First-principles data

In<sub>2</sub>O<sub>3</sub>(111) (bixbyite, fluorinated, bridging F at 3.4 nm⁻²), surface In atom (bonded to 4 O, and to F of the adsorbate; 1.2 Å below the adsorbate-free surface's top heavy atom) beside reacted MoF6 (split into F5MoO (with O from the slab, on In) and F (on In)), adsorbate coverage of 0.56 per nm² / PBEsol ΔSCF on r²SCAN+rVV10 geometries (remark: its lab check passed, but had no case like this; other products may be lower) / binding energy offset of the indium 3d5/2 photoemission peak from the substrate's own peak: 0.42 eV